Computed values

At the GGA-PBEsol level, the (010) surface of Pd4Au3 (Immm) (7.9 Å film) shows a surface energy of 1.70 J/m².
At the r²SCAN level, the (001) surface of NiScMg (Cmcm) (7.5 Å thick layer) shows a surface energy of 1.39 J/m².
At the r²SCAN level, the (110) surface of ordered Hf₀.₅Ti₁.₅Pd (P4mm) (6.6 Å thick layer) shows a surface energy of 2.08 J/m².
According to HSE06, the (111) surface of ReRb₂I₆ (Fm3̄m) (19.4 Å thick layer) (remark: not the ground state) has a surface energy of 0.04 J/m².